First-principles data

According to r2SCAN+rVV10, In2Nb3S6 (R32) has a plasma frequency of 2.12 eV, a rms Fermi velocity of 3.73 ×10⁵ m/s, a resistivity times mean free path of 42.0 ×10⁻¹⁶ Ω m², a lowest plasma frequency of 0.59 eV, a highest plasma frequency of 2.57 eV and a resistivity times mean free path along best axis of 28.8 ×10⁻¹⁶ Ω m².

According to r2SCAN+rVV10, C9H10N4O3 (#2) has an electrons per atom (filled shells, C 2p) of 2.6, a band centre from the valence band top (filled shells, C 2p) of -5.40 eV, an electrons per atom (filled shells, H 1s) of 0.6, a band centre from the valence band top (filled shells, H 1s) of -6.86 eV, an electrons per atom (filled shells, O 2p) of 4.6 and a band centre from the valence band top (filled shells, O 2p) of -4.34 eV.

At the DFT (r2SCAN) level, Ni2ZnGe (Fm-3m) shows a plasma frequency of 6.94 eV, a rms Fermi velocity of 7.02 ×10⁵ m/s and a resistivity times mean free path of 7.20 ×10⁻¹⁶ Ω m².

According to DFT (r2SCAN), Am2NpN4 (#55) has a nearest neighbours (Np–N) of 2.04 Å and a nearest neighbours (Am–N) of 2.37 Å.

According to DFT (r2SCAN), Y2RhIn8 (P4/mmm) has a volume of 23.4 Å³ per atom.

According to DFT (r2SCAN), Au3PdCa4 (#139) has an absorption of a small sphere in water (400 to 700 nm) of 38 μm²/μm³ and an absorption of a small sphere in water (700 to 1350 nm) of 7.0 μm²/μm³.

According to r2SCAN+U, rutile VO2 (P42/mnm) has an electron density of states mass of 1.8 m_e, an effective density of conduction states at 300 K of 6.1e+19 per cm³, a distance to the next conduction band of its spin of 0.00 eV, a distance to the conduction bottom of the other spin of 0.92 eV, a hole mass of 3.1 m_e and a hole density of states mass of 2.7 m_e.

According to DFT (r2SCAN), RhCa4Ge (#15) has a magnetisation of 0.028 T and a spin polarisation at Fermi level of -12 %.

At the DFT (r2SCAN) level, CsLi2O3H3 (#11) shows a shear modulus of 15.6 GPa, a Young's modulus of 39.3 GPa, a Poisson ratio of 0.26, a density of 3.22 g/cm³, a hydrostatic bulk modulus of 25.6 GPa and a universal anisotropy index of 1.3.

At the DFT (r2SCAN) level, Mg8GaAl2 (Immm) shows an interband ε2 (0.5 eV) of 77, an interband ε2 (0.75 eV) of 36, an interband ε2 (1 eV) of 27, an interband ε2 (1.25 eV) of 47, an interband ε2 (1.5 eV) of 79 and an interband ε2 (2 eV) of 34.

According to DFT (r2SCAN), GaIn2MgSr (#119) has a colour CIELAB (L*) of 83, a colour CIELAB (a*) of -1, a colour CIELAB (b*) of 4 and a colour CIELAB (C*) of 4.

According to DFT (r2SCAN), Pd8YBaB2 (#191) has an absorption of a small sphere in water (400 to 700 nm) of 18 μm²/μm³ and an absorption of a small sphere in water (700 to 1350 nm) of 5.7 μm²/μm³.

According to DFT (r2SCAN), BaSc2O7B2 (#155) has a nearest neighbours (B–O) of 1.37 Å, a nearest neighbours (Sc–O) of 1.89 Å and a nearest neighbours (Ba–O) of 2.76 Å.

According to DFT (r2SCAN), Ni8Hf3Mg (#160) has an interband ε2 (3 eV) of 14 and an interband ε2 (5 eV) of 8.0.

According to r2SCAN+rVV10, C32H30N4O10 (#2) has an energy of formation of -0.32 eV per atom.

According to DFT (r2SCAN), Al3Ca (#59) has a field gradient Vzz (Ca) of -0.64 ×10²¹ V/m², a field gradient's asymmetry (Ca) of 0.95, a quadrupole coupling size (Ca) of 0.631 MHz and a highest NQR line (Ca) of 0.122 MHz.